DFT results

crystal, symmetry, theory, formation energy from the elements [eV per atom]
Zn2CdS2Se, R3m, r2SCAN-L, -0.80